freestanding (011)-oriented monoclinic Hf0.5Zr0.5O2 (P21/c) thin film with a thickness of 8 cation layers, Hf/Zr/Hf/Zr plane sequence, 1 O replaced per side per 38 Å² cell, with 2 F for every O removed; r2SCAN+rVV10 (remark: not checked against measurements; rough); ΔE(S→T): 4.7 eV
a free-standing (01-12) film of 8 cation layers cut from α (corundum, R-3c) Al2O3, indexed on a 4.8 × 4.8 × 13.0 Å cell, with 1 × (O added as a peroxide) on each face per 24 Å² cell; r2SCAN+rVV10 (remark: not checked against measurements; rough); ΔE(S→T): 3.1 eV
slab model of the orthorhombic Pca21 ZrO2 (111) surface (free-standing, 5 cation layers), polar axis along c, N substituted for O on the positive face and F for O on the negative face, 1 of each per 46 Å² cell; r2SCAN+rVV10 (remark: not checked against measurements; rough); ΔE(S→T): 4.3 eV
free-standing (0001) film of 5 cation layers cut from layered hexagonal (P63/mmc) GaN, hkl relative to a 3.3 Å × 3.3 Å × 4.7 Å cell, unpassivated; r2SCAN+rVV10 (remark: not checked against measurements; rough); ΔE(S→T): 4.0 eV
self-standing TiO2(001) film of 6 cationic layers derived from the bulk brookite structure, atomic oxygen chemisorbed as peroxide, 2 per side in each 50 Å² surface cell, axes of the 9.2 × 5.4 × 5.1 Å cell; r2SCAN+rVV10 (remark: not checked against measurements; rough); ΔE(S→T): 2.5 eV
t-HfO2 (110) slab in vacuum (P42/nmc, 6 cation layers), atomic oxygen chemisorbed as peroxide, 1 per side in each 26 Å² surface cell, axes of the 3.6 × 3.6 × 5.2 Å cell; r2SCAN+rVV10 (remark: not checked against measurements; only metastable; rough); ΔE(S→T): 3.9 eV